compound; system; functional; remark; defect level (+1/0) above EV of a-In2O3 [eV]
near-interface Sn_In plus F in an a-HfO2/a-In2O3 stack; 0.3 Å into the amorphous In2O3 from interface 1; HISS; "one site in one model; a metastable level in HSE06; its depth differs with its charge; the same calculation in HSE06 missed its lab check"; 1.04